[r²SCAN+rVV10] a-Ta2O5 with a surface OH coverage of 4.7 per nm², reaction MoCl5 → MoCl4* + Cl* at a full inhibitor layer of (dimethylamino)trimethylsilane (bound by SiMe3(NMe2) + H* → SiC3H9* + C2H7N; 3.9 per nm²), less one molecule per cell,, surface cell area 1.27 nm² (remark: not checked against measurements; a higher saddle may lie on the way; an unconfirmed saddle; one patch of a glass that a learned potential made; the slab has a lower form): transition-state energy (relative to the separated reactants) = 0.10 eV, activation barrier (from the adsorbed state) = 0.62 eV
[GGA-PBEsol] HfO2 (polar orthorhombic Pca2₁) doped with Y on 12.5% of the cation sublattice and charge-balanced by vacancies on 3.12% of O sites, unstressed, one Hf28Y4O62 SQS, uniform polarization inversion, SA-type oxygen displacement across the cation planes, Pbcm structure on the path (remark: not checked against measurements): switching barrier = 176.7 meV per formula unit, energy of the reversed state relative to the start, with the dopants left in place = 19.9 meV per formula unit, spontaneous polarization (half the charge switched along c) = 69.9 μC/cm²
[r²SCAN] cubic AuAl2 (space group #225), nitrogen trapped by the aluminum vacancy, N with 4 Al neighbors, one Au vacates its site to form the antisite Au_Al: vibrational energy ħω of N in the fixed host (lowest of three modes) = 53 meV, vibrational energy ħω of N in the fixed host (middle of three modes) = 53 meV, vibrational energy ħω of N in the fixed host (highest of three modes) = 63 meV
[B3LYP-D4/C-PCM with 12 explicit outer waters] [Pb(C3H2O4)(H2O)3](aq), seesaw, singlet, ligand bound by 1 carboxyl O; ligand, in any protonation state: malonate: mean bond length from Pb to the ligand's carboxyl O = 2.400 Å, mean bond length from Pb to water = 2.533 Å, number of hydrogen bonds donated to the outer waters = 4, number of hydrogen bonds accepted from the outer waters = 7
[dielectric-dependent range-separated hybrid r²SCAN] B on N's site beside a vacancy of N in free-standing monolayer h-BN (remark: the conduction band edge is a weakly bound state; such values missed their lab check): transition level below conduction band (+1/0) = 5.36 eV, transition level below conduction band (0/-1) = 2.39 eV
[HISS] an O vacancy near the interface of SiO2 on 4H-SiC(11-20), 0.0 Å into the amorphous SiO2 from interface 1, total charge 0, reaction: Si-Si + H2O → Si-OH + H-Si (remark: one path at one site in one model; an end point may not be fully relaxed; may include a change elsewhere in the stack; not checked against measurements): energy of the transition state relative to the neutral site alone and H2O in the gas = 1.79 eV, energy of the final state relative to the neutral site alone and H2O in the gas = -0.04 eV
[PBEsol ΔSCF on HSE06 geometries] HfO2/SiO2 gate stack on Si0.5Ge0.5(001) biaxially strained to Si, Si atom (bonded to 2 Si at 2.31 to 2.38 Å and 2 Ge at 2.37 to 2.41 Å; 1.8 Å into the Si0.5Ge0.5 from the Si0.5Ge0.5/SiO2 interface at the channel's lower face) in a stack (remark: atoms' shifts narrowly missed their lab check; one small model of the interface; the alloy is an ordered stand-in; the frozen core made Si's shifts 12% too large in test molecules): core-level Si 2p binding-energy shift (relative to the mean line inside the Si0.5Ge0.5) = -0.22 eV, initial-state part of the Si 2p shift (relative to the mean line inside the Si0.5Ge0.5) = -0.34 eV, final-state (screening) part of the Si 2p shift (relative to the mean line inside the Si0.5Ge0.5) = 0.12 eV
[HSE06 ΔSCF on r²SCAN+rVV10 geometries] (101) surface of α-cristobalite SiO2 with a single-silanol density of 4.9 nm⁻², C atom (in a molecule with no bond to the surface; bonded to O and 2 C; one of 2 alike) of intact adsorbed hexafluoroacetylacetone (enol), surface concentration Γ = 0.61 nm⁻² (remark: its lab check passed, but had no case like this; less sure, as electrons probably drifted into a level that the hole pulls down): core-level C 1s binding energy (from the vacuum level of the adsorbate-free surface, calibrated to one measured line) = 294.41 eV